Calculated properties

Formula, Space group, Case, Method, Remark, Result
FeRhPdZn, F-43m, -, HSE06, -, magnetization M 1.08 Bohr magnetons per atom
Ti2WCu(110) slab, P4/mmm, d_slab = 4.5 Å, EAM (force field), -, γ_surf 1.74 J/m2
K2LaO6I, Fm-3m, "N_O, N doping level: 16.7%", EV93, -, total spin magnetic moment of the cell 1 Bohr magnetons; highest spin magnetic moment among all atomic sites 0.514 Bohr magnetons
ordered Zr0.25Ti0.75SSe, -, isolated sheet, rev-vdW-DF2, doubtful: it includes the strain energy of another functional's geometry, alloy formation energy referenced to the corresponding TiSSe and ZrSSe sheets 16.80 meV atom⁻¹